Simulation summary

According to r2SCAN on HSE06 geometries, Al_Hf-W_Hf in monoclinic HfO2 (charge 0, spin 1/2, about C1 symmetry, nucleus: Hf with 7 O at 2.02 to 2.24 Å, 3.38 Å from the atom with the most spin) (remark: hardly checked against measurements for such a metal; the isotropic part lacks core polarization) has an isotropic ¹⁷⁷Hf hyperfine coupling a of 30.5 MHz and an axial ¹⁷⁷Hf hyperfine coupling b (A∥ = a + 2b) of 0.95 MHz.